Compound & Theory & VBO (film − the substrate) [eV] & CBO (film − the substrate) [eV] \\
\hline
hexagonal AlN(10$\bar{1}$0)/rhombohedral CuInO$_{2}$(01$\bar{1}$2) junction & r2SCAN+rVV10 with HSE06 band edges & -0.78 & 3.18 \\